DFT results

Calculations on NiO6SeSr (P312, trigonal) with DFT (PBEsol) yield an atomic volume of 12.3 Å³ per atom.
With r2SCAN meta-GGA, we obtain for F6LiMoNa2 (Fm-3m, cubic) a formation energy per atom of -2.82 eV/atom.
Calculations on Al7Nb (P2/m, monoclinic) with PET-OMAD-S (machine-learned potential) (remark: without LO-TO splitting) yield a highest optical phonon frequency at Γ of 346 cm-1.
With r²SCAN+D3(BJ), we obtain for Hf4S9TeZr (P3m1, trigonal) (+1.5% uniaxial strain along [11-20]) a strain averaged over the two transverse directions of -0.288 %.
Calculations on BiCuO4 (Cmmm, orthorhombic) with DFT (PBEsol) yield a lowest optical-branch frequency at the BZ center (negative for an imaginary mode) of 112.0 cm-1.
Calculations on AgCu5 (P4/mmm, tetragonal) with r2SCAN meta-GGA yield a lowest optical-branch frequency at the BZ center (negative for an imaginary mode) of 79.82 cm-1.
Calculations on RbYS2 (P-3m1) with PET-OMAD-S (machine-learned potential) yield a formation energy per atom of -1.87 eV/atom.
In the lab, InS (Pnnm) shows a formation enthalpy of -33 kcal/mol (298 K). Calculations on indium monosulfide (P-6m2, hexagonal) with HSE06+D3(BJ) (remark: doubtful: it includes the strain energy of another functional's geometry) yield a formation energy per atom of -0.69 eV/atom.